Computed values

Crystal	Space group	System	Theory	Remark	Result
Mo5Ge3C	No. 193	crystal structure from r2SCAN	DFT-HSE06	-	⟨v_F⟩ 4.42 ×10⁵ m/s
surface reaction BH3(ads) + F(ads) → BH2(ads) + HF(ads) on Ru(0001)	-	-	r²SCAN+rVV10//rev-vdW-DF2	not checked against measurements	ΔE_rxn (species adsorbed separately) 1.00 eV